| Formula | System | Functional | Remark | Core-level N 1s binding energy (from the vacuum level of the adsorbate-free surface, calibrated to one measured line) [eV] |
|---|---|---|---|---|
| hydroxylated α-Al<sub>2</sub>O<sub>3</sub>(1-102) surface with 4.1 terminal and 4.1 bridging OH groups per nm² | N atom (bonded to 2 H and C, and to Al of the surface; donating 2 H bonds to O) of intact adsorbed aniline, areal coverage of 0.82 per square nanometer | HSE06 ΔSCF on r2SCAN+rVV10 geometries | - | 404.60 |
| hydroxylated monoclinic HfO<sub>2</sub> (-111) facet with 2.3 terminal OH and 2.3 μ-OH groups per nm² | N atom (bonded to 2 C and Si, and to Hf of the surface) of intact adsorbed SiH2(NMe2)2, areal coverage of 0.76 per square nanometer | HSE06 ΔSCF on r2SCAN+rVV10 geometries | its lab check passed, but had no case like this; a bond of the surface opens | 403.90 |